atomic H adsorbed on Ru(0001) precovered with 12.6 O per nm², 1.59 nm² cell | rev-vdW-DF2 | shortest H–Ru bond length between adsorbate and surface: 1.85 Å